Sc3Sb2Se [Immm], -1.2% uniaxial strain parallel to [100] by PBEsol -> frequency of the lowest Γ-point optical mode (negative values denote imaginary frequencies) 58.07 cm⁻¹
Cu3SbS4 [P-43m], on the lattice of Cu3AsS4 by PBEsol -> DOS within ~0.2 eV of EF 0.225 states/eV per atom
In5N4Sb [R3m] by LAK -> DOS within ~0.2 eV of EF 0.115 states/eV per atom
PS2 [C2/m] by HSE06+D3(BJ) -> calculated minimum direct band gap 1.403 eV
CeY3Ag2 [P4/mmm] by MACE-MPA-0 (machine-learned potential) -> average volume per atom 26.7 Å^3/atom
In3Ir2Ag [P4/mmm], lattice parameters set to Cd3Ir2Ag values by LAK -> DOS within ~0.2 eV of EF 0.549 states/eV per atom
LiScIrAs [F-43m] by PBEsol -> bulk modulus B 132 GPa
TaTi2AlB [P4/mmm] by LDA -> ΔHf -0.29 eV per atom
Ta3Rh5 [Amm2] by PBEsol -> modulus of rigidity (Hill average) 100.5 GPa, aggregate Young's modulus Y (VRH) 267.6 GPa, ν_VRH 0.331, speed of sound (longitudinal, polycrystalline) 5.198 km/s, polycrystalline transverse sound velocity 2.611 km/s, Debye characteristic temperature from elastic data 354.4 K
ScKTe2 [P-421m] by r2SCAN -> frequency of the lowest Γ-point optical mode (negative values denote imaginary frequencies) -92.23 cm⁻¹
Na3Ba2CaP2Bi [Amm2] by r2SCAN -> mass density 4.174 g cm⁻³, mean NN distance 3.085 Å, a 4.716 Å, cell parameter along the b axis 13.68 Å, lattice parameter c 8.071 Å, average Bi-site bond length (9 nearest neighbors) 3.236 Å
In3AsSeS [C2] by LDA -> DOS within ~0.4 eV of EF 0.275 states/eV per atom
Hf2TiS3 [P-62c] by mBEEF -> ΔHf -1.52 eV per atom
Ti4NiPd [Cmmm], on the lattice of Ti4PdAu by PBEsol -> DOS within ~0.2 eV of EF 0.918 states/eV per atom
PdNiSi [P42/mmc] by GAM -> ΔHf -0.43 eV per atom
SnSiC [Cm] by PBEsol -> frequency of the lowest Γ-point optical mode (negative values denote imaginary frequencies) 75.16 cm⁻¹